First-principles data

[DFT-r2SCAN] (100)-oriented Ag8Ge surface (space group I4/mmm, #139), d_slab = 17.2 Å: surface formation energy = 1.02 J/m²